First-principles data

| Compound | Symmetry | System | Functional | Remark | Result |
|---|---|---|---|---|---|
| CdHgS2 | P-4m2 | - | PET-OMAD-S (machine-learned potential) | - | Voigt–Reuss–Hill shear modulus 15.69 GPa; isotropic Young's modulus in the Voigt–Reuss–Hill (VRH) scheme 43.27 GPa; single-crystal elastic constant C11 86.35 GPa; single-crystal elastic constant C12 38.45 GPa; single-crystal elastic constant C13 53.80 GPa; single-crystal elastic constant C33 69.19 GPa |
| AlB2-type niobium diboride | P6/mmm | at 6 GPa | PET-OMAD-S (machine-learned potential) | without LO-TO splitting | ω_max(Γ) 790 cm⁻¹ |
| AgAlCuTa | P4mm | - | SevenNet-0 (machine-learned potential) | doubtful: it relaxed to a cell whose proportions differ from the given one's by over 8% | bulk modulus B 158 GPa |
| KTO | Pm-3m | (001) biaxial strain, ε∥ = +2%, ε⊥ = 0 | r²SCAN | - | total energy per atom referenced to zero strain 15.55 meV per atom; ⟨σ∥⟩ (tension positive) 9.656 GPa |
| CHfNZr | P4/mmm | - | GGA-PBE | - | enthalpy of formation -1.4 eV/atom |
| alpha-copper gallium oxide | - | - | LDA | doubtful | directional harmonic mean hole mass ⟨1/mh*⟩⁻¹ 1.636 m_0 |
| C2NbTa | P4/mmm | superlattice with a 1 + 1 repeat | MACE-MPA-0 (machine-learned potential) | - | cell volume per atom 11 Å3/atom |
| CdPbSe2 | R-3m | - | PW91 | - | directional harmonic mean hole mass ⟨1/mh*⟩⁻¹ 0.426 m_0 |